Simulation summary

## Ta2GeC (P63/mmc, #194)
r2SCAN results
volumetric mass density: 13.11 g/cm3
ΔE vs. competing phases: 0 meV per atom
cohesive energy of the solid: 7.39 eV per atom
total density of states (TDOS) at EF: 0.29 per eV per atom

## Au3TaTe4 (P-43m, #215), temperature: 300, bands: hse06, carriers: electrons, doping: 19
phonons at Γ and the response to a field (r2SCAN) results
static relative permittivity supplied to AMSET: 10.2
effective polar optical phonon energy ħω_po: 9 meV

## W2B7 (P-3m1)
r2SCAN results
net magnetization: 0.00 μ_B/atom

## Rb2ThCl6 (P-3m1, #164)
LDA results
TDDFT absorption depth at 30.4 nm: 66.3 nm
TDDFT absorption depth at 58.4 nm: 9.9 nm
TDDFT reflectance at 30.4 nm: 0.55 %
TDDFT reflectance at 58.4 nm: 7.5 %
α⁻¹(30.4 nm)/α⁻¹(58.4 nm): 6.7

## CaGeH (P4/nmm, #129)
r2SCAN results
atomic volume: 17.2 Å3/atom

## Rb2PtP2 (Cmcm, #63)
r2SCAN+rVV10 results
calculated bandgap energy: 0.79 eV

## KCd2SbSe4 (C2, #5)
r2SCAN+rVV10 results
calculated bandgap energy: 0.75 eV

## Li2HgBr4 (P-42m)
PBEsol, for one domain at 0 K results
absolute value of the piezoelectric charge constant d33 along the c axis: 0.0 pC/N

## PrMoC2 (Pnma, #62)
r2SCAN results
volumetric mass density: 7.41 g/cm3
ΔE vs. competing phases: 64 meV per atom
total density of states (TDOS) at EF: 0.26 per eV per atom

## WOBr3 (P-1, #2)
derived from perturbation theory for the dielectric response (r2SCAN) results
maximum refractive index n over all polarization directions: 2.81
largest principal value of Z*(W): 11.54 e

## α-NaVO3
r2SCAN results
volumetric mass density: 2.93 g/cm3
ΔE vs. competing phases: -45 meV per atom
cohesive energy of the solid: 5.36 eV per atom
lab value: density = 2.91 g/cm³ (α, monoclinic, single crystal, calculated from measured cell, X-ray density)

## Ca2ThSn2As4 (P-3m1, #164)
r2SCAN+rVV10 results
ΔHf: -1.06 eV per atom